Computed values

Formula  Space group  Method  Result
LiIrIn2  Cmcm  DFT (r2SCAN)  E_form -0.3 eV atom⁻¹
Zn3VSiN5  P1, No. 1  DFT (r2SCAN)  average volume per atom 11 Å³ per atom